Ta3PtB4 (Pmmm, No. 47) / WC / electronic DOS in a window of about ±0.2 eV centered on the Fermi energy 0.397 states/eV per atom
MgYPd4 (F-43m, No. 216) / WC / calculated energy band gap 0.00 eV
PtS (P42/m, No. 84), -0.75% biaxial strain in the (001) plane / HSE / lattice parameter along the a axis 6.383 Å / cell parameter along the c axis 6.639 Å / density ρ 11.15 g cm⁻³ / average nearest-neighbour interatomic distance 2.314 Å / minimum first-shell distance around S 2.303 Å / longest S bond length in the first coordination shell 2.341 Å; vs observed: unstrained PtS (cooperite, P42/mmc): density = 10.254 g/cm³ (X-ray)
KLi2AsBr6 (R-3, No. 148) / PET-OMat-S (machine-learned potential) / lowest optical-branch frequency at the BZ center (negative for an imaginary mode) 51.25 cm-1